Calculated properties

| crystal | symmetry | case | method | remark | result |
|---|---|---|---|---|---|
| hexagonal Mg₄SnC₂Sb | P6̄m2, hexagonal | - | HSE12s | - | DOS near EF (about ±0.2 eV) 0.484 states/eV per atom |
| In3Ga3Al2Sb8 | R3m | - | PET-OMAD-S (machine-learned potential) | without LO-TO splitting | highest optical phonon frequency at Γ 314 cm-1 |
| rhombohedral H₆O₂ICl | R3m, rhombohedral | (0001) biaxial strain, ε = -3% | r2SCAN+D3(BJ) | - | lowest Γ-point phonon frequency excluding acoustic modes (imaginary reported as negative) 68.78 cm-1 |
| hexagonal PtRh | P6̄m2, hexagonal | - | HISS | - | lowest Γ-point phonon frequency excluding acoustic modes (imaginary reported as negative) 20.08 cm-1 |